{"formula": "atomic O adsorbed on Ru/Si-terminated CsCl-type RuSi(110) precovered with 6.2 CO per nm²", "case": "0.97 nm² cell", "xc": "rev-vdW-DF2", "d(O_ads–Si_surf), shortest [Å]": 1.78}